Compound, Space group, Case, Functional, Remark, Result, observed
WHfSi2O8, Imm2, -1% biaxial strain in the (001) plane, GGA-PBEsol, doubtful: the gap is so narrow that the bands may be inverted, hole mass (harmonic mean over directions) 2.550 m_e, -
hafnium titanium silicide HfTi3Si4, Pm, +2.25% shear strain between [100] and [010], LAK, -, density of states within about 0.4 eV of the Fermi level 0.333 states/eV per atom, -
Zn2SeTe, Pm, Pm order with 56% unlike pairs, PET-OMat-S (machine-learned potential), -, formation energy -0.58 eV/atom, -
cobalt boride CoB, Pnma, +2% uniaxial strain along [100], GGA-PBEsol, doubtful, density of states within about 0.2 eV of the Fermi level 0.230 states/eV per atom, -
Tc, Fm-3m, -, r²SCAN, -, density of states within about 0.2 eV of the Fermi level 1.034 states/eV per atom; mean Fermi velocity 7.106 10⁵ m/s; shear modulus (Hill average) 141.9 GPa; Young's modulus (Hill average) 371.2 GPa; elastic constant C11 455.9 GPa; elastic constant C12 255.2 GPa, "Tc (hcp, P63/mmc): shear modulus = 123 GPa (polycrystal, 298 K), Young's modulus = 322 GPa"
intermetallic PtAg3, Pm-3m, -, WC, -, mean Fermi velocity 8.153 10⁵ m/s, -
niobium cobalt germanide Nb4Co7Ge6, Im-3m, -, SevenNet-0 (machine-learned potential), -, volume 13.5 Å³/atom, -
copper cobalt sulfide CuCoS2, R-3m, -, GGA-PBE, -, computed band gap 0.29 eV, -